- Ti16Sn7O46(CO2) in C2/m: r²SCANh theoretical energy gap including spin-orbit interaction 3.59 eV, crystallographic density D_x 5.06 g/cc, decomposition energy ΔE_d (compound minus competing phases) 102 meV per atom
- CaZn2N2 in P-3m1: r2SCAN mean atomic volume 12.2 Å3/atom
- PdPt₂Sb₂ in R3̄m: RPBE DFT (RPBE) adsorption energy for H* -0.16 eV, DFT (RPBE) adsorption energy for S* -0.278 eV, RPBE adsorption energy difference E_ads(H) − E_ads(S) 0.12 eV
- ordered Mg₀.₂₅Hg₀.₇₅Se in P4̄3m, lithium interstitial defect: the study of a defect (r²SCAN+rVV10, against HSE06's band edges) mid-gap defect formation energy in the most favourable chemical-potential limit -0.30 eV, ΔE_f of the interstitial (E_F at mid-gap, μ of the pure element) -2.17 eV
- NaC5H2O5N3·2H2O in P-1, (001) surface: DD-RSH-CAM, as a correction to r²SCAN (remark: a learned potential puts a cut that couldn't be used 0.06 J/m² lower) ionisation energy of the most stable surface (DD-RSH-CAM) 8.22 eV, electron affinity χ calculated with DD-RSH-CAM 2.69 eV
- RbNa₂SbSe₄ in I4̄2m: HSEsol net magnetization 0.00 μ_B/atom
- Ga₄GeSb₂Te in I4̄2m: r²SCAN+rVV10 elongation ratio of the Wulff shape 1.05, flatness of the equilibrium crystal shape 1, surface area fraction of the dominant form on the equilibrium crystal shape 47 %, weighted surface energy γ̄ (Wulff shape) 0.732 J m⁻², formation energy of a 5 nm nanoparticle -0.052 eV per atom, sphericity of the equilibrium crystal shape 0.94
- ordered CdGeAs₀.₅P₁.₅ in C2, titanium atom occupying a germanium lattice site: r²SCAN, against HSE06's band edges acceptor ionization energy ΔE_A from the valence band edge 1.13 eV, energy separation between the deepest defect level and the nearest band edge 0.22 eV